First-principles data

Ru-site Ti at the commensurate RuAl(110)/TaN(0001) heterointerface, with TaN in the WC structure type and Ta-terminated (substitutional on Ru (1.0 Å from the interface plane, one solute per 1.51 nm²), 6:10 commensurate cells, misorientation 24.7°, TaN strains 1.6% and -0.5%) was studied in r²SCAN (remark: not checked against measurements; an idealized interface, with no sites tried inside the TaN), where its solute segregation energy, referenced to a substitutional site in bulk RuAl (negative values favour segregation) equals 0.20 eV.
Within RPBE, nickel on Al sites in the RuAl(110) / Ti-terminated TiN(111) coincidence interface (1 solute per 1.64 nm², 13:21 surface unit cell match, twist angle 11.3°, TiN strain 1.7% and -1.2%) (remark: not checked against measurements; an idealized interface, with no sites tried inside the TiN) is found to have an E_seg,min (from a substitutional site in bulk RuAl, negative if bound) of -0.37 eV.
Sn_Al at the Σ3 (111)[1-10] STGB in CsCl-type RuAl (segregation site: most compressed Al, boundary area per solute atom = 0.62 nm²) was studied in r²SCAN (remark: not checked against measurements), where its solute segregation energy, referenced to a substitutional site in bulk RuAl (negative values favour segregation) equals 0.12 eV.
Within r²SCAN, Mn substituting for Ru at the coincidence interface of RuAl(110) with Si-terminated 3C-SiC(111) (1 solute per 1.64 nm², 13:20 surface unit cell match, twist angle 16.1°, SiC strain 0.8% and -1.3%) (remark: not checked against measurements; an idealized interface, with no sites tried inside the SiC) is found to have an E_seg,min (from a substitutional site in bulk RuAl, negative if bound) of -0.16 eV.